MgZn3Se4 (P-43m), Co on Zn's site, an ordered alloy | DFT (r2SCAN) | minimum Co–Se interatomic distance in charge state +1: 2.39 angstrom | Δr(Co) from the lattice site, q = +1: 0.00 angstrom | minimum Co–Se interatomic distance in charge state 0: 2.44 angstrom | Δr(Co) from the lattice site, q = 0: 0.01 angstrom | minimum Co–Se interatomic distance in charge state -1: 2.41 angstrom | Δr(Co) from the lattice site, q = -1: 0.14 angstrom
2H-MoSe2 (P63/mmc), Co on Mo's site | DD-RSH-CAM | minimum Co–Se interatomic distance in charge state 0: 2.54 angstrom | Δr(Co) from the lattice site, q = 0: 0.11 angstrom | minimum Co–Se interatomic distance in charge state -1: 2.54 angstrom | Δr(Co) from the lattice site, q = -1: 0.01 angstrom | minimum Co–Se interatomic distance in charge state -2: 2.54 angstrom | Δr(Co) from the lattice site, q = -2: 0.03 angstrom